Simulation summary

MgHf4InN2 (space group P-6m2); r2SCAN meta-GGA; formation energy -1.04 eV per atom
UTi3S8 (space group C2/m); r2SCAN+rVV10; average partial charge on uranium by Bader partitioning 2.09 e; average partial charge on titanium by Bader partitioning 1.85 e; average partial charge on sulfur by Bader partitioning -0.95 e
C21H12OS2 (space group P2/c); r2SCAN+rVV10; S NQCC (absolute value) 27.2 MHz; highest S NQR frequency 13.9 MHz
Zr4Cu3P8 (space group P-4m2); r2SCAN meta-GGA; compression modulus 137 GPa